Computed values

## Mn2CoSi [F-43m], on the lattice of Mn2CoZn
r2SCAN+rVV10 results
density of states within about 0.2 eV of the Fermi energy: 0.619 states/eV per atom
mean magnitude of the group velocity on the Fermi surface: 3.582 10⁵ m/s
spin polarisation in the vicinity of the Fermi level: -42.22 %
maximum atom-resolved spin moment: 3.715 Bohr magnetons

## Pd2Rh7Ni [C2], biaxial ε_∥ = +1.6%, (001) plane
HSE results
density of states within about 0.2 eV of the Fermi energy: 0.540 states/eV per atom
spin polarisation in the vicinity of the Fermi level: -54.11 %
maximum atom-resolved spin moment: 1.474 Bohr magnetons

## Rh4VNb3 [I4/mmm]
r²SCAN results
density of states within about 0.2 eV of the Fermi energy: 0.878 states/eV per atom

## NiIr5 [Amm2], at 2 gigapascals
LAK results
density of states within about 0.2 eV of the Fermi energy: 1.272 states/eV per atom

## Au6CdBi [Pmm2]
HSE results
density of states within about 0.2 eV of the Fermi energy: 0.213 states/eV per atom

## MoNb7 [P4/mmm]
GGA-PBEsol results
density of states within about 0.2 eV of the Fermi energy: 1.240 states/eV per atom

## Na2CuSbS4 [Amm2], +3% biaxial strain in the (001) plane
DFT-LDA results
remark: doubtful
density of states within about 0.2 eV of the Fermi energy: 0.747 states/eV per atom

## CoRu6 [R-3m], at 1.5 gigapascals
r²SCAN results
density of states within about 0.2 eV of the Fermi energy: 1.103 states/eV per atom
spin polarisation in the vicinity of the Fermi level: 21.30 %
maximum atom-resolved spin moment: 1.798 Bohr magnetons

## Fe2Pt3Ni2 [Cm], -2% biaxial strain in the (010) plane
GGA-PBEsol results
density of states within about 0.2 eV of the Fermi energy: 1.027 states/eV per atom
spin polarisation in the vicinity of the Fermi level: -44.87 %
maximum atom-resolved spin moment: 2.873 Bohr magnetons
strain-induced change in total energy: 14.31 meV atom⁻¹
average in-plane normal stress (+ tensile, − compressive): -8.414 GPa

## D03 GaMn3
HSE results
density of states within about 0.2 eV of the Fermi energy: 0.317 states/eV per atom
spin polarisation in the vicinity of the Fermi level: -7.65 %
maximum atom-resolved spin moment: 4.427 Bohr magnetons
expt.: GaMn3 (D0_22, I4/mmm): ordered moment 3.29 μB (for Mn, 2b site, total magnitude, tilted 21 deg from c-axis, neutron diffraction)

## Ni2CoNb3Si3 [P3m1]
BLYP results
remark: doubtful: the average over energy may be far from the value at the Fermi level itself, and can even change the other way
density of states within about 0.2 eV of the Fermi energy: 0.522 states/eV per atom

## Sn2TaS2Se4 [C2/m], [010]–[100] shear strain: +1.5%
DFT-LDA results
density of states within about 0.2 eV of the Fermi energy: 0.223 states/eV per atom

## Ni2Pt5 [I4/mmm], uniaxial strain ∥ [110]: +1%
r²SCAN results
density of states within about 0.2 eV of the Fermi energy: 1.208 states/eV per atom
spin polarisation in the vicinity of the Fermi level: -25.87 %
maximum atom-resolved spin moment: 0.825 Bohr magnetons

## Sc3Ga [Pm-3m]
optPBE-vdW results
density of states within about 0.2 eV of the Fermi energy: 1.632 states/eV per atom
mean magnitude of the group velocity on the Fermi surface: 1.929 10⁵ m/s
arithmetic mean of the Voigt and Reuss shear moduli: 36.19 GPa
Young's modulus (Voigt–Reuss–Hill average): 91.44 GPa
second-order elastic constant C11: 103.8 GPa
second-order elastic constant C12: 44.69 GPa

## Nb2VS3Se3 [P3m1], in the TaNb2S3Se3 lattice
r2SCAN-L results
density of states within about 0.2 eV of the Fermi energy: 0.640 states/eV per atom
spin polarisation in the vicinity of the Fermi level: 29.79 %
maximum atom-resolved spin moment: 1.255 Bohr magnetons

## Al3Ni2CoRu2 [R3m], uniaxial strain ∥ [1-100]: +3%
r²SCAN results
density of states within about 0.2 eV of the Fermi energy: 0.550 states/eV per atom
spin polarisation in the vicinity of the Fermi level: -51.53 %
maximum atom-resolved spin moment: 2.189 Bohr magnetons
strain-induced change in total energy: 8.047 meV atom⁻¹
uniaxial stress σ (positive in tension): 6.806 GPa

## Au2Ta2C [R-3m]
HSE results
density of states within about 0.2 eV of the Fermi energy: 0.312 states/eV per atom
arithmetic mean of the Voigt and Reuss shear moduli: 61.28 GPa
Young's modulus (Voigt–Reuss–Hill average): 166.9 GPa
second-order elastic constant C11: 269.3 GPa
second-order elastic constant C12: 162.7 GPa
second-order elastic constant C13: 161.3 GPa

## MgMnAu4Zn2 [P4/mmm]
GGA-PBEsol results
density of states within about 0.2 eV of the Fermi energy: 0.355 states/eV per atom
spin polarisation in the vicinity of the Fermi level: -19.66 %
maximum atom-resolved spin moment: 3.787 Bohr magnetons

## Mn5Si2Al [I4/mmm], in the Mn5Ga2Al lattice
GGA-PBEsol results
density of states within about 0.2 eV of the Fermi energy: 0.642 states/eV per atom
spin polarisation in the vicinity of the Fermi level: -16.98 %
maximum atom-resolved spin moment: 1.727 Bohr magnetons
magneto-crystalline anisotropy energy per atom (positive values indicate an easy axis): 0.132 meV atom⁻¹
magnetocrystalline anisotropy energy density (positive for an easy axis): 1.732 MJ/m³
atomic orbital magnetic moment (most magnetic element): 0.021 Bohr magnetons

## Bi4AuPd5 [Immm], in the Pd5AuSn4 lattice
r²SCAN results
density of states within about 0.2 eV of the Fermi energy: 0.419 states/eV per atom

## Zn2Hg2S3Te [P4mm]
r2SCAN-L results
density of states within about 0.2 eV of the Fermi energy: 0.148 states/eV per atom

## Sn4Au2PdCo [C2/m]
vdW-DF-C09 results
density of states within about 0.2 eV of the Fermi energy: 0.558 states/eV per atom

## Sc3TlO [Pm-3m]
r²SCAN results
density of states within about 0.2 eV of the Fermi energy: 0.635 states/eV per atom
arithmetic mean of the Voigt and Reuss shear moduli: 67.62 GPa
Young's modulus (Voigt–Reuss–Hill average): 167.7 GPa
second-order elastic constant C11: 196.4 GPa
second-order elastic constant C12: 63.19 GPa
second-order elastic constant C44: 68.31 GPa

## hexagonal C40 TiSi2, biaxial ε_∥ = +2%, (10-10) plane
DFT-LDA results
density of states within about 0.2 eV of the Fermi energy: 0.413 states/eV per atom
strain-induced change in total energy: 13.47 meV atom⁻¹
average in-plane normal stress (+ tensile, − compressive): 7.788 GPa